Computed values

| crystal | symmetry | system | functional | remark | result |
|---|---|---|---|---|---|
| c-BN | - | nitrogen-on-boron antisite defect, charge -1, Cs symmetry, atom: the defect's N, with 2 N as neighbours | HSE06 at r2SCAN's lattice | - | highest single-atom vibrational wavenumber with all other atoms frozen 889 cm⁻¹ |
| Si | - | palladium–hydrogen defect pair (Pd_Si–H_i), energetically preferred configuration in each charge state | DD-r2SCAN | - | Ω_rel at q = 0 1.1 Å3; lowest (most negative or least positive) strain derivative of the formation energy among defect orientations, (001) biaxial tension, q = 0 -94 meV/%; (dE_f/dε_∥)_max over orientations, (001) biaxial strain, tension positive, q = 0 55 meV/%; lowest slope of formation energy vs. tensile strain among defect orientations, uniaxial stress along [110], charge 0 -98 meV/%; strain derivative of the defect formation energy for uniaxial stress along [110] (tensile strain positive), charge state 0, maximum over defect orientations 70 meV/% |
| NiSi2 | Fm-3m | dissolved Re, rich limits set by the pure elements or spontaneous vacancies, ignoring other compounds | optB86b-vdW on r2SCAN geometries | not checked against measurements | Ni-rich equilibrium activation enthalpy of interstitial diffusion, with its most stable site as the zero of energy 4.72 eV; Si-rich equilibrium activation enthalpy of interstitial diffusion, with its most stable site as the zero of energy 5.70 eV |
| amorphous phase of In-Ga-Zn-O with 4:1:1 cation stoichiometry | - | O atom (bonded to 2 In, 1 Ga and 1 Zn; to 1 In, 1 Ga and 1 Zn without the defect; 3.96 Å from the defect) at interstitial H (charge +1; as a hydroxyl; nearest metals Ga at 2.3 Å, Ga at 2.6 Å, In at 2.7 Å, Zn at 3.2 Å and In at 3.2 Å) | r2SCAN meta-GGA | not checked against measurements; a learned potential made the glass; without the cell's charged background, about 0.2 eV higher per unit of positive charge; with the core hole its sign may differ | initial-state O 1s binding energy relative to the average for oxygen in the defect-free film -0.24 eV; ΔE_B(O 1s, initial state) with respect to the same site in the defect-free cell 0.20 eV |
| CuAu-I ordered In0.5Ga0.5As | P-4m2, no. 115 | rhenium substitutional on gallium, In and Ga in alternate (001) planes (the real alloy is mostly random), charge 0, atom: Ga with 4 As at 2.48 to 2.51 Å, 4.1 Å from the defect | HSE06 ΔSCF on r2SCAN geometries | such values missed their lab check, which had only other elements; one k-point can split like atoms by about 0.3 eV | Ga 2p XPS chemical shift relative to the defect-free host -0.12 eV |
| bare Ni(111) surface | - | ordered monolayer of the phosphonic acid C2H7O3P (R-PO(OH)2 → RPO3H* + ½ H2, R = ethyl) | optB88-vdW on rev-vdW-DF2 geometries | this kind of calculation missed its lab check | most favourable monolayer density in terms of energy per molecule (of 3.21, 3.85 and 4.81) 4.81 molecules/nm² |
| bare CoSi2(111), ending in a Si-Co-Si trilayer | - | ordered monolayer of the amine C6H7N (R-NH2 → RNH2*, R = phenyl), 2-molecule cell, 4.1 molecules/nm² | rev-vdW-DF2 | not checked against measurements | Φ_bare 5.30 eV |
| a-In-Ga-O (cation ratio In:Ga = 3:1) | - | Ga atom (bonded to 5 O; 3.25 Å from the defect) at interstitial H (charge -1; as H on metal; nearest metals In at 1.9 Å, In at 1.9 Å, In at 2.4 Å, In at 3.1 Å and In at 3.2 Å) | LAK on r2SCAN geometries | such values missed their lab check; a learned potential made the glass; usually not the lowest form at this charge | quadrupole interaction constant C_Q of the ⁷¹Ga nucleus -14.0 MHz |
| gaseous Mn(OH)(acac)⁺ | - | quintet, cation of: (acetylacetonato)(hydroxo)manganese | ωB97X-D3(BJ) | - | Hirshfeld charge on Mn 0.79 e; Hirshfeld charge on the hydroxyl group -0.08 e; q_Hirshfeld(acac) 0.30 e; Mn Hirshfeld spin population 3.77; Hirshfeld ρ_s(OH ligand) 0.11; sum of Hirshfeld atomic spin populations over the acac ligand 0.12 |
| shorted metal-ferroelectric-metal structure of Pca2_1 Hf0.5Zr0.5O2(001) with Mo(110) as top and bottom electrodes | - | 8 cation planes, ordered alloy film, bcc Mo strained in-plane to the film, monodomain with abrupt interfaces, P from cubic fluorite, top electrode's first atomic layer swapped entirely for Nb | LDA on r2SCAN+rVV10 geometries | not checked against measurements; such voltages were far off in lab checks, mostly with the wrong sign | built-in potential difference at zero D field (electron SBH, top minus bottom) -0.42 V |
| one additional F atom incorporated in an amorphous WN matrix | - | average over simulation cells, lowest-energy site half occupied, in equilibrium with F2 treated as an ideal gas | r2SCAN meta-GGA | not checked against measurements; a cell of the glass isn't fully settled; a most stable site has a host atom moved to another place, and a lower one may have been missed; a learned potential made the glass | lg(p_gas/bar) at 25 °C -88.0; lg(p_gas/bar) at 100 °C -68.5; lg(p_gas/bar) at 400 °C -34.1 |
| N-vacancy–2H complex near the interface of a Si3N4 overlayer on the polar GaN faces | - | Si3N4/GaN interface 1, gallium-polar (0001) orientation of the GaN, 1.4 Å into the GaN | TASK | one site in one model; one charge is only metastable; its depth differs with its charge; the same calculation in HSE06 missed its lab check | +1/0 trap level above the GaN valence band edge 3.21 eV |
| missing oxygen atom in amorphous In-Ga-Zn oxide with In, Ga and Zn in the atomic ratio 4:2:3 | - | mean for 4 oxygen sites, each surrounded by 1 In, 1 Ga and 1 Zn | HSE06 hybrid DFT | a learned potential made the glass; not checked against measurements; the RPA puts such levels lower in energy; leaves out sites that trap nothing; some of its traps are shallow in r2SCAN, and may ionise in a larger cell | (+2/0) charge transition level below the CBM 0.09 eV |
| gaseous SiMe3(OMe) | - | name: methoxytrimethylsilane | binary-encounter-Bethe (BEB) theory on Hartree-Fock orbitals with an ωB97M-V threshold | this method missed its lab check | total electron ionization (EI) cross-section maximum 15.9 Å² |
| monoclinic HfO2 | P2_1/c, no. 14 | fluorine–scandium defect pair (F_O–Sc_Hf), energetically preferred configuration in each charge state | HSE06 hybrid DFT | not checked against measurements | relaxation volume ΔV_rel of the -1 charge state, Fermi energy at the valence band edge 2.3 Å3; relaxation volume in charge state -1 with the Fermi level at the conduction band minimum 2.3 Å3 |
| AlN | - | zinc–vacancy defect pair (Zn_Al–V_N), charge +1, spin 1/2, about Cs symmetry, nucleus: Al with 3 N at 1.84 to 1.85 Å, with the most spin, mean of 2 alike | HSE06 hybrid DFT | the isotropic part lacks core polarization | principal ²⁷Al hyperfine coupling of smallest magnitude 57.2 MHz; principal ²⁷Al hyperfine coupling of second-largest magnitude 57.5 MHz; principal ²⁷Al hyperfine coupling of largest magnitude 99.2 MHz |
| polar orthorhombic (Pca21) Hf0.5Zr0.5O2 with La on 12.5% of the cation sites and Mo on 6.25% of the cation sites | - | stress-free, one quasi-random Hf13Zr13La4Mo2O64 cell, uniform polarization reversal through the tetragonal structure | HSE06 on r2SCAN+rVV10 geometries | - | calculated band gap E_g (at the transition state) 3.28 eV |
| BCl3 adsorbed on the α-quartz SiO2(0001) surface bearing 9.7 F atoms per nm² | - | molecular adsorption, coverage 0.70 nm⁻² | r2SCAN+rVV10 | not checked against measurements | adsorption energy, defined as E(adsorbate/surface) − E(surface) − E(free adsorbate) -0.29 eV |
| regular Si–O bond near the a-SiO2/β-Ga2O3(-201) interface | - | 1.7 Å into the amorphous SiO2 from interface 1, total charge 0, reaction: Si-O + a free H atom → Si• + H-O | r2SCAN+rVV10 | one path at one site in one model; the bonds that change differ from those named; an end point may not be fully relaxed; a higher saddle may be missing; more than one step, with one saddle converged; the path dips below its start; the reactants have a lower arrangement; not checked against measurements | E_a,fwd 0.68 eV |
| the reaction CH3CH2I* → CH3CHI* + H* on Ru(0001) precovered with 2.0 CH2CHCHCH2 per nm² | - | 1.02 nm² cell | harmonic transition-state theory on rev-vdW-DF2 | this method missed its lab check on clean surfaces' barriers; any barrier to entering the layer is left out; only an estimate, as no saddle converged; further bonds break past the saddle | log10 of the unblocked reaction probability per gas-surface encounter at 300 °C (no blocking by the layer) -4.0 |
| amorphous Ga-Zn oxide (Ga:Zn = 1:2) | - | O atom (bonded to 4 Zn at 1.90 to 2.03 Å), defect-free, quenched sample 4 | LAK on r2SCAN geometries | such values missed their lab check; a learned potential made the glass; the sign means little, as η is near 1 | C_Q(¹⁷O) -2.05 MHz |
| amorphous SrTiO3 | - | reaction Sr-O + HCl → Sr-Cl + H-O of one molecule with one Sr-O bond, at one 2.5 Å bond picked as typical, with the attacked Sr bonded to 8 O, and the leaving O to 1 Ti and 3 Sr at angles of 94°, 106° and 114° to the bond, before the molecule comes | r2SCAN+rVV10 | a learned potential made the glass | Bader atomic charge Q of the attacked strontium centre 1.59 e; partial charge (Bader) on the leaving O -1.28 e |
| gas-phase proton-transfer reaction Sn(CH3)4 + CH3SH → Sn(CH3S)(CH3)3 + CH4 | - | - | CCSD(T)//ωB97X-D3(BJ) | - | enthalpy change from reactants to products at 298 K -82.1 kJ/mol |
| cleavage of the Ge–Ge bond in Ge(GeH3)(OH)2-GeH3 (Ge cluster model) by F⁻ in aqueous solution | - | microsolvated with 1 extra H2O, 1 mol·L⁻¹ etchant, associative (via adduct) | LC-ωPBE-D3(BJ)/SMD//B3LYP-D4 | this method missed its lab check; the change with temperature is unreliable; with so few waters the barrier may be far off; ωB97M-V's barriers for Ge and SiGe are far above those from measured etch rates | log10 k (Eyring, per bond, k in s⁻¹, 80 °C, 1 M etchant) -1.9 |